Simulation summary

4H-carborundum, vanadium at the Si position paired with interstitial H, 4H polytype, charge -2, spin 1, on the quasi-cubic site of Si, about Cs symmetry, nucleus: Si with 4 C at 1.84 to 1.96 Å and 1 H at 1.86 Å, 2.97 Å from the atom with the most spin / r2SCAN on HSE06 geometries (remark: the isotropic part lacks core polarization) / A_iso(²⁹Si): -15.9 MHz / ²⁹Si dipolar hyperfine coupling T (A∥ = a_iso + 2T): -0.68 MHz
diamond cubic Si [Fd-3m], Au on Si's site next to interstitial Mn, charge 0, spin 2, about Cs symmetry, nucleus: Si with 4 Si at 2.35 to 2.42 Å and 1 Mn at 2.77 Å, 2.77 Å from the atom with the most spin / DD-PBE0 on HSE06 geometries (remark: sensitive to the k-mesh; the isotropic part lacks core polarization) / A_iso(²⁹Si): -3.70 MHz / ²⁹Si dipolar hyperfine coupling T (A∥ = a_iso + 2T): -1.16 MHz